Simulation summary

| compound | symmetry | system | method | result |
|---|---|---|---|---|
| MnPbBr2I2 | C2/m, #12 | - | r2SCAN+D3(BJ) | frequency of the lowest Γ-point optical mode (negative values denote imaginary frequencies) 40.46 cm^-1 |
| TlLiS | P3m1, #156 | shear strain of +2.25% between the [0001] and [1-100] directions | DFT-r2SCAN | frequency of the lowest Γ-point optical mode (negative values denote imaginary frequencies) 100.1 cm^-1; orientationally averaged electronic relative permittivity εr,∞ 5.908; directionally averaged long-wavelength refractive index 2.431 |
| Al2Ga2N3As | P3m1, #156 | - | DFT-PBEsol | frequency of the lowest Γ-point optical mode (negative values denote imaginary frequencies) 46.94 cm^-1 |
| GaAl3As2Bi2 | P3m1 | - | DFT-PBEsol | frequency of the lowest Γ-point optical mode (negative values denote imaginary frequencies) 28.79 cm^-1 |
| Zr3SSe5 | P3m1 | - | PET-OMat-S+D3(BJ) (machine-learned potential) | frequency of the lowest Γ-point optical mode (negative values denote imaginary frequencies) 27.36 cm^-1 |
| spinel Hf3N4 | - | - | DFT-r2SCAN | frequency of the lowest Γ-point optical mode (negative values denote imaginary frequencies) 64.47 cm^-1 |
| MoAl2Ba3O9 | P-3m1, #164 | pressurized to 2 GPa | PET-OMAD-S (machine-learned potential) | frequency of the lowest Γ-point optical mode (negative values denote imaginary frequencies) 112.0 cm^-1 |
| Ta2NaCsO6 | Fm-3m, #225 | - | DFT-PBEsol | frequency of the lowest Γ-point optical mode (negative values denote imaginary frequencies) -106.4 cm^-1; orientationally averaged electronic relative permittivity εr,∞ 5.858; directionally averaged long-wavelength refractive index 2.420; birefringence Δn (ne − no) 0.000 |